Simulation summary

| formula | case | theory | remark | result |
|---|---|---|---|---|
| surface step MoI4* + Si* → MoI3* + SiI* on the Si-terminated Mo3Si(110) surface carrying 17.7 preadsorbed Si per nm² | slab area 1.35 × 10⁻¹⁴ cm² per cell | harmonic transition-state theory on optB88-vdW//rev-vdW-DF2 | the same calculation in rev-vdW-DF2 missed its lab check on clean surfaces' barriers; the surface itself rearranges; the search may have missed a lower arrangement of the layer; the path may rise further; only an estimate, as no saddle converged | 200 °C forward rate constant per site at unit coverages, log10(k/s⁻¹) 5.5; 300 °C forward rate constant per site at unit coverages, log10(k/s⁻¹) 6.8; 400 °C forward rate constant per site at unit coverages, log10(k/s⁻¹) 7.6; log10 of the reverse rate constant in s⁻¹ at 300 °C, per site at unit coverages -4.0 |
| reaction MoBr4* → MoBr3* + Br* on Si-terminated tetragonal MoSi2(112) precovered with 4.0 N(CH3)2 per nm² | slab area 1.24 × 10⁻¹⁴ cm² per cell | harmonic transition-state theory on rev-vdW-DF2 | this method missed its lab check on clean surfaces' barriers; an adsorbed state may be short-lived; the surface itself rearranges; the layer rearranges into a higher form than its reference, and a lower one may exist; the path may rise further; only an estimate, as no saddle converged; may be too fast, as any rise to the separated fragments isn't counted | log10 of the rate constant of the forward reaction in s⁻¹ at 200 °C 0.5; log10 of the rate constant of the forward reaction in s⁻¹ at 300 °C 2.0; log10 of the rate constant of the forward reaction in s⁻¹ at 400 °C 3.2 |
| reaction Ru(Me-amd)2(CO)2* → Ru(Me-amd)(CO)2* + Me-amd* on Ru(10-15) precovered with 5.9 Al per nm² | 1.69 nm² cell, Me-amd: N,N'-dimethylacetamidinate | harmonic transition-state theory on rev-vdW-DF2 | this method missed its lab check on clean surfaces' barriers; DFT didn't follow the whole path; may be too fast, as any rise to the separated fragments isn't counted | log10 of the rate constant of the forward reaction in s⁻¹ at 200 °C 12.5; log10 of the rate constant of the forward reaction in s⁻¹ at 300 °C 12.6; log10 of the rate constant of the forward reaction in s⁻¹ at 400 °C 12.7; log10 γ at 300 °C, γ = reaction probability per gas-surface collision 0.0 |
| surface reaction SiH3I_ads → SiH3_ads + I_ads on CoSi2(110), Co/Si termination | - | harmonic transition-state theory on r2SCAN+rVV10//rev-vdW-DF2 | the same calculation in rev-vdW-DF2 missed its lab check on barriers; it probably has a faster way to split | log10 of the rate constant of the forward reaction in s⁻¹ at 200 °C 11.3; log10 of the rate constant of the forward reaction in s⁻¹ at 300 °C 11.5; log10 of the rate constant of the forward reaction in s⁻¹ at 400 °C 11.7; log10 of the reverse rate constant in s⁻¹ at 300 °C, per site at unit coverages 7.1; log10 γ at 300 °C, γ = reaction probability per gas-surface collision 0.0 |
| reaction AlH3(N(CH3)3)* → AlH3* + N(CH3)3* on Al/Ni-terminated NiAl(110) precovered with 1.2 iPr-dad per nm² | 1.64 nm² cell, iPr-dad: 1,4-diisopropyl-1,4-diazabutadiene | harmonic transition-state theory on optB88-vdW//rev-vdW-DF2 | the same calculation in rev-vdW-DF2 missed its lab check on clean surfaces' barriers; the barrier may be too high, as the path starts above the reactants' lowest state; may be too fast, as any rise to the separated fragments isn't counted | log10 of the rate constant of the forward reaction in s⁻¹ at 200 °C 4.1; log10 of the rate constant of the forward reaction in s⁻¹ at 300 °C 5.9; log10 of the rate constant of the forward reaction in s⁻¹ at 400 °C 7.1; log10 of the probability of reaction per impinging gas molecule at 300 °C, provided the layer does not block it 0.0 |
| dissociation of adsorbed HfNBr into adsorbed HfBr and N on Hf/N-terminated HfN(100) | - | harmonic transition-state theory on optB88-vdW//rev-vdW-DF2 | the same calculation in rev-vdW-DF2 missed its lab check on barriers | log10 of the rate constant of the forward reaction in s⁻¹ at 200 °C -22.3; log10 of the rate constant of the forward reaction in s⁻¹ at 300 °C -16.2; log10 of the rate constant of the forward reaction in s⁻¹ at 400 °C -11.9; log10 of the reverse rate constant in s⁻¹ at 300 °C, per site at unit coverages 8.6 |
| reaction MoCp2Cl2* → MoCp2Cl* + Cl* on Mo(110) | - | harmonic transition-state theory on rev-vdW-DF2 | this method missed its lab check on barriers; it probably has a faster way to split; further bonds break past the saddle | log10 of the rate constant of the forward reaction in s⁻¹ at 200 °C 9.8; log10 of the rate constant of the forward reaction in s⁻¹ at 300 °C 10.3; log10 of the rate constant of the forward reaction in s⁻¹ at 400 °C 10.6; log10 γ at 300 °C, γ = reaction probability per gas-surface collision 0.0 |
| CHNH* dissociation into CH* and NH* on the Al/Ru-terminated RuAl(110) surface | - | harmonic transition-state theory on RPBE//rev-vdW-DF2 | - | log10 of the rate constant of the forward reaction in s⁻¹ at 200 °C 4.4; log10 of the rate constant of the forward reaction in s⁻¹ at 300 °C 5.9; log10 of the rate constant of the forward reaction in s⁻¹ at 400 °C 7.0; log10 of the reverse rate constant in s⁻¹ at 300 °C, per site at unit coverages 1.0 |
| dissociation of adsorbed CH3CH2CH2CH3 into adsorbed CH3CH2CH2CH2 and H on Ir(100) | - | harmonic transition-state theory on optB88-vdW//rev-vdW-DF2 | the same calculation in rev-vdW-DF2 missed its lab check on barriers | log10 of the rate constant of the forward reaction in s⁻¹ at 200 °C 8.0; log10 of the rate constant of the forward reaction in s⁻¹ at 300 °C 8.8; log10 of the rate constant of the forward reaction in s⁻¹ at 400 °C 9.3; log10 of the reverse rate constant in s⁻¹ at 300 °C, per site at unit coverages 6.2; log10 γ at 300 °C, γ = reaction probability per gas-surface collision -1.3 |
| reaction SiClN(C(CH3)(NCH3))(CH3)* → SiN(C(CH3)(NCH3))(CH3)* + Cl* on Ni/Si-terminated NiSi(010) (axes b < a < c) | - | harmonic transition-state theory on optB88-vdW//rev-vdW-DF2 | the same calculation in rev-vdW-DF2 missed its lab check on barriers | log10 of the rate constant of the forward reaction in s⁻¹ at 200 °C 8.7; log10 of the rate constant of the forward reaction in s⁻¹ at 300 °C 9.6; log10 of the rate constant of the forward reaction in s⁻¹ at 400 °C 10.2; log10 of the reverse rate constant in s⁻¹ at 300 °C, per site at unit coverages 8.8 |
| CCCC(CF2)O(ads) → CCCC(CF)O(ads) + F(ads) on Al/Cu-terminated θ-CuAl2(101) | - | harmonic transition-state theory on rev-vdW-DF2 | this method missed its lab check on barriers; the surface itself rearranges | log10 of the rate constant of the forward reaction in s⁻¹ at 200 °C 10.2; log10 of the rate constant of the forward reaction in s⁻¹ at 300 °C 10.6; log10 of the rate constant of the forward reaction in s⁻¹ at 400 °C 10.9; log10 of the reverse rate constant in s⁻¹ at 300 °C, per site at unit coverages -3.3 |
| the reaction Pt(CH3)3(Cp)* → Pt(CH3)3* + (Cp)* on Pt(111) | - | harmonic transition-state theory on optB88-vdW//rev-vdW-DF2 | the same calculation in rev-vdW-DF2 missed its lab check on barriers; only an estimate, as no saddle converged | log10 of the rate constant of the forward reaction in s⁻¹ at 200 °C 7.0; log10 of the rate constant of the forward reaction in s⁻¹ at 300 °C 8.1; log10 of the rate constant of the forward reaction in s⁻¹ at 400 °C 8.8; log10 of the reverse rate constant in s⁻¹ at 300 °C, per site at unit coverages -12.0; log10 γ at 300 °C, γ = reaction probability per gas-surface collision 0.0 |
| reaction Ni(CH3CH(CH3)NC(CH3)NC(CH3)CH3)(iPr-amd)* → Ni(iPr-amd)* + CH3CH(CH3)NC(CH3)NC(CH3)CH3* on Al-terminated Ni2Al3(10-11) | iPr-amd: N,N'-diisopropylacetamidinate | harmonic transition-state theory on optB88-vdW//rev-vdW-DF2 | the same calculation in rev-vdW-DF2 missed its lab check on barriers; the saddle has no imaginary mode on a rigid slab | log10 of the rate constant of the forward reaction in s⁻¹ at 200 °C 7.4; log10 of the rate constant of the forward reaction in s⁻¹ at 300 °C 8.3; log10 of the rate constant of the forward reaction in s⁻¹ at 400 °C 9.0; log10 of the reverse rate constant in s⁻¹ at 300 °C, per site at unit coverages -4.0 |
| reaction Rh(C2H4)2(acac)* → Rh(C2H4)(acac)* + C2H4* on Rh(211) precovered with 11.2 B per nm² | 1.78 nm² cell, acac: acetylacetonate | harmonic transition-state theory on rev-vdW-DF2 | this method missed its lab check on clean surfaces' barriers; DFT didn't follow the whole path; may be too fast, as any rise to the separated fragments isn't counted | log10 of the rate constant of the forward reaction in s⁻¹ at 200 °C 12.3; log10 of the rate constant of the forward reaction in s⁻¹ at 300 °C 12.5; log10 of the rate constant of the forward reaction in s⁻¹ at 400 °C 12.7; log10 γ at 300 °C, γ = reaction probability per gas-surface collision 0.0 |
| SiH2Cl2* → SiHCl2* + H* on Cl-precovered, Si-terminated NbSi2(10-12) (9.1 Cl/nm²) | slab area 1.53 × 10⁻¹⁴ cm² per cell | harmonic transition-state theory on optB88-vdW//rev-vdW-DF2 | the same calculation in rev-vdW-DF2 missed its lab check on clean surfaces' barriers; the surface itself rearranges; the layer rearranges into a lower form than its reference; an adsorbed state may be short-lived; it may split as it lands; the layer has a lower arrangement that the search missed; counts from the reactant's rearranged layer; the top may be too high, as its layer is in a higher form than the reactant's; the search may have missed a lower arrangement of the layer; may include a further rebuilding of the surface; the barrier may be far too high, as the top wasn't joined to the reactant; no saddle, as the path falls straight to the products | log10 of the rate constant of the forward reaction in s⁻¹ at 200 °C -5.1; log10 of the rate constant of the forward reaction in s⁻¹ at 300 °C -2.4; log10 of the rate constant of the forward reaction in s⁻¹ at 400 °C -0.5 |
| elementary step CH3C(O)CC(CH3)O* → CH3CCC(CH3)O* + O* on RhAl(110) (Al/Rh termination) precovered with 5.9 O nm⁻² | slab area 1.01 × 10⁻¹⁴ cm² per cell | harmonic transition-state theory on rev-vdW-DF2 | this method missed its lab check on clean surfaces' barriers; the surface itself rearranges | log10 of the rate constant of the forward reaction in s⁻¹ at 200 °C 6.3; log10 of the rate constant of the forward reaction in s⁻¹ at 300 °C 7.3; log10 of the rate constant of the forward reaction in s⁻¹ at 400 °C 8.1; log10 of the reverse rate constant in s⁻¹ at 300 °C, per site at unit coverages 2.4 |
| the reaction SiH3N(CH3)2* → SiH2N(CH3)2* + H* on Si-terminated C54-TiSi2(111) precovered with 3.9 (Cp) per nm² | 1.82 nm² cell | harmonic transition-state theory on r2SCAN+rVV10//rev-vdW-DF2 | the same calculation in rev-vdW-DF2 missed its lab check on clean surfaces' barriers; it may split as it lands; the layer has a lower arrangement that the search missed; getting through the layer probably has a higher barrier; may be too fast, as any rise to the separated fragments isn't counted | log10 of the rate constant of the forward reaction in s⁻¹ at 200 °C 5.0; log10 of the rate constant of the forward reaction in s⁻¹ at 300 °C 5.9; log10 of the rate constant of the forward reaction in s⁻¹ at 400 °C 6.5 |
| reaction Al(MeCp)Cl* → AlCl* + (MeCp)* on Al-terminated D023-ZrAl3(110) | - | harmonic transition-state theory on r2SCAN+rVV10//rev-vdW-DF2 | the same calculation in rev-vdW-DF2 missed its lab check on barriers | log10 of the rate constant of the forward reaction in s⁻¹ at 200 °C 7.9; log10 of the rate constant of the forward reaction in s⁻¹ at 300 °C 8.7; log10 of the rate constant of the forward reaction in s⁻¹ at 400 °C 9.3; log10 of the reverse rate constant in s⁻¹ at 300 °C, per site at unit coverages 9.7 |
| reaction Si2Cl6* → SiCl2SiCl3* + Cl* on Si-terminated IrSi(011) (axes b < a < c) precovered with 7.6 Cl per nm² | slab area 1.57 × 10⁻¹⁴ cm² per cell | harmonic transition-state theory on optB88-vdW//rev-vdW-DF2 | the same calculation in rev-vdW-DF2 missed its lab check on clean surfaces' barriers; the layer rearranges into a higher form than its reference, and a lower one may exist; may be too fast, as any rise to the separated fragments isn't counted | log10 of the rate constant of the forward reaction in s⁻¹ at 200 °C -16.2; log10 of the rate constant of the forward reaction in s⁻¹ at 300 °C -11.4; log10 of the rate constant of the forward reaction in s⁻¹ at 400 °C -8.0; log10 of the probability of reaction per impinging gas molecule at 300 °C, provided the layer does not block it -23.3 |
| Ta(HCl)NCl4* → TaNCl4* + HCl* on the N-terminated ε-TaN(10-11) surface | - | harmonic transition-state theory on rev-vdW-DF2 | this method missed its lab check on barriers; no saddle, as the path falls straight to the products; a reactant or product has no intact minimum; further bonds break past the saddle | log10 of the rate constant of the forward reaction in s⁻¹ at 200 °C 10.9; log10 of the rate constant of the forward reaction in s⁻¹ at 300 °C 11.3; log10 of the rate constant of the forward reaction in s⁻¹ at 400 °C 11.6 |
| Al(CH3)2ClI* → Al(CH3)2Cl* + I* on η2-CuAl(001) (Al/Cu-terminated, axis convention b < c < a) | - | harmonic transition-state theory on RPBE//rev-vdW-DF2 | - | log10 of the rate constant of the forward reaction in s⁻¹ at 200 °C 7.7; log10 of the rate constant of the forward reaction in s⁻¹ at 300 °C 8.6; log10 of the rate constant of the forward reaction in s⁻¹ at 400 °C 9.2; log10 of the reverse rate constant in s⁻¹ at 300 °C, per site at unit coverages 6.9 |
| SiHCH3* dissociation into CH3* and SiH* on the Si/Ti-terminated Ti5Si3(0001) surface | - | harmonic transition-state theory on RPBE//rev-vdW-DF2 | the program warned about an electronic state; the barrier may be too low, as DFT didn't follow the whole path | log10 of the rate constant of the forward reaction in s⁻¹ at 200 °C 2.9; log10 of the rate constant of the forward reaction in s⁻¹ at 300 °C 4.8; log10 of the rate constant of the forward reaction in s⁻¹ at 400 °C 6.2; log10 of the reverse rate constant in s⁻¹ at 300 °C, per site at unit coverages 2.4 |
| the reaction CH2* → CH* + H* on Sc/Si-terminated ScSi(010) (axes c < a < b) | - | harmonic transition-state theory on RPBE//rev-vdW-DF2 | - | log10 of the rate constant of the forward reaction in s⁻¹ at 200 °C 3.5; log10 of the rate constant of the forward reaction in s⁻¹ at 300 °C 5.2; log10 of the rate constant of the forward reaction in s⁻¹ at 400 °C 6.3; log10 of the reverse rate constant in s⁻¹ at 300 °C, per site at unit coverages 2.9 |
| reaction Pt(CH2CHCH2)2* → Pt(CH2CHCH2)* + CH2CHCH2* on Si-terminated PtSi(011) (axes b < a < c) precovered with 15.8 Si per nm² | slab area 1.58 × 10⁻¹⁴ cm² per cell | harmonic transition-state theory on rev-vdW-DF2 | this method missed its lab check on clean surfaces' barriers; the surface itself rearranges; the barrier may be far too high, as the path may not begin at the reactant's lowest pose; the search may have missed a lower arrangement of the layer; may be too fast, as any rise to the separated fragments isn't counted | log10 of the rate constant of the forward reaction in s⁻¹ at 200 °C 5.0; log10 of the rate constant of the forward reaction in s⁻¹ at 300 °C 6.3; log10 of the rate constant of the forward reaction in s⁻¹ at 400 °C 7.1 |
| SiI3(a) → SiI2(a) + I(a) on the Si-terminated (110) face of Mo5Si3 | - | harmonic transition-state theory on RPBE//rev-vdW-DF2 | the barrier may be too low, as DFT didn't follow the whole path; the saddle is mainly another motion than the bond's breaking | log10 of the rate constant of the forward reaction in s⁻¹ at 200 °C 12.1; log10 of the rate constant of the forward reaction in s⁻¹ at 300 °C 12.2; log10 of the rate constant of the forward reaction in s⁻¹ at 400 °C 12.3; log10 of the reverse rate constant in s⁻¹ at 300 °C, per site at unit coverages 0.9 |